* LuCo$_{3}$Be$_{2}$ (space group P6/mmm, no. 191), (10$\bar{1}$2) facet: DFT-PBEsol surface energy 2.64 J/m²
* Sn2Te5 (space group C2/m): Boltzmann equation in the hybrid HSE06+D3 (remark: relaxed again to a c axis 7% shorter than its try's) mean width of the phonons, as a share of their frequency, at 300 K by the Boltzmann equation in HSE06 8.29 %
* Rb$_{3}$Ag$_{3}$As$_{2}$ (space group R$\bar{3}$m, no. 166): PBEsol, with HSE06's band energies (remark: not converged) hole mobility along c, where the crystal is tetragonal, trigonal or hexagonal 8 cm²/(V s), hole mobility from full matrix elements, along the best axis 8 cm²/(V s)
* La$_{4}$Te$_{7}$ (space group P$\bar{4}$b2, no. 117): DFT-HSE06 calculated band gap 0.00 eV